Calculations on K2HgSiSe4 in I-42m (-2.4% uniaxial strain along [001]) with vdW-DF2 yield a strain-induced change in total energy of 3.219 meV per atom and a longitudinal stress in uniaxial tension (+) or compression (−) of -1.401 GPa. Calculations on Ga4SnSb2Te in I-42m (at 2 GPa) with GGA-PBEsol (remark: without LO-TO splitting) yield a highest-frequency Γ mode without LO–TO splitting of 244 1/cm. Calculations on chalcopyrite BeSiN2 in I-42d (at p = 5 GPa) with r²SCAN yield a relative volume change of -2.018 %. Calculations on Rb3LuCl6 in R-3 with GGA-PBEsol yield a mean high-frequency relative permittivity of 2.526, a polarization-averaged long-wavelength refractive index of 1.589 and a birefringence (n_e − n_o) of 0.010. With r²SCAN, we obtain for Fe3GaSi2 in P6/mmm (biaxially strained by +0.8% in the (0001) plane) a net magnetization of 0.00 μB per atom. With r²SCAN, we obtain for AlB2 in P6/mmm an ab-plane electron-phonon resistivity at room temperature of 4.196 uOhm cm, a phonon-limited resistivity along the c axis at room temperature of 3.503 uOhm cm, an e-ph coupling constant of 0.473 and an average distance an electron travels between collisions at room temperature of 27.41 nm. Calculations on TaRuRhNi in Pmmm with MACE-MPA-0 (machine-learned potential) yield a formation enthalpy of -0.39 eV atom⁻¹. Calculations on Ag2MgGeTe4 in I-4 with AM05 yield a cell volume per atom of 31.4 Å3/atom. Calculations on In2Ga3AlAs6 in P3m1 with GGA-PBEsol yield a cell volume per atom of 24.5 Å3/atom. With DFT-LDA, we obtain for YCu2Al3 in P6/mmm a cell volume per atom of 15.7 Å3/atom. With SOGGA, we obtain for tetragonal rutile SnO2 (shear strain of +4.5% between the [001] and [110] directions) a strain-induced change in total energy of 6.873 meV per atom and a shear stress of 4.022 GPa. With GGA-PBEsol, we obtain for CaLaS2F in P4/nmm (remark: without LO-TO splitting) a highest-frequency Γ mode without LO–TO splitting of 358 1/cm. Calculations on YIr4In in F-43m with HSE yield a cell volume per atom of 17.2 Å3/atom. Calculations on TaCu3 in P4/mmm with DFT-LDA yield a cell volume per atom of 13.0 Å3/atom. With GGA-PBEsol, we obtain for TaHfVN3 in P-6 an elastic stiffness coefficient c33 of 636.0 GPa, an elastic stiffness coefficient c44 of 140.8 GPa, a directionally averaged bare plasma frequency of 3.157 eV, an intraband plasma energy for polarisation parallel to the basal plane of 2.918 eV, an intraband plasma frequency ω_p (E ∥ c) of 3.589 eV and a mean ρ_0 × λ over crystal directions of 19.59 10⁻¹⁶ Ω m². Calculations on NaZnSeH in R-3m ((11-20) in-plane biaxial strain of +1.5%, no out-of-plane cell relaxation) with HSE yield a theoretical band gap E_g of 3.21 eV. With r²SCAN, we obtain for LaTiN2 in R-3m (remark: without LO-TO splitting) a highest-frequency Γ mode without LO–TO splitting of 578 1/cm. Calculations on Ta2Zr2GeSi in P4mm with HSE yield a density of states N(E) averaged over approximately E_F ± 0.2 eV of 0.480 states/eV per atom. With GGA-PBEsol, we obtain for La2MnCoSi6 in Amm2 (biaxially strained by -2.25% in the (001) plane) (remark: without LO-TO splitting) a highest-frequency Γ mode without LO–TO splitting of 413 1/cm. Calculations on Ta3RuCd2 in P4/mmm with GGA-PBEsol yield a lowest zone-center optical phonon frequency (negative if imaginary) of 57.85 1/cm. Calculations on Rb2AuCl in Cmcm (-1.2% uniaxial strain along [010]) with r²SCAN yield a lowest zone-center optical phonon frequency (negative if imaginary) of 23.11 1/cm. Calculations on PoAlGaO4 in I-4m2 with SCAN+rVV10 yield an average electron effective mass of 0.48 m_e. Calculations on Y2PtO2 in I4/mmm with r²SCAN yield a cell volume per atom of 17.2 Å3/atom. Calculations on CaPb4Se3S2 in Cm with r2SCAN+SOC (remark: doubtful: it includes the strain energy of another functional's geometry) yield a formation enthalpy of -0.92 eV atom⁻¹.